1. BaHBr (space group P4/nmm): r²SCAN+U ΔSCF, scaled to measurement estimated lowest Eu²⁺ 4f→5d absorption energy 3.02 eV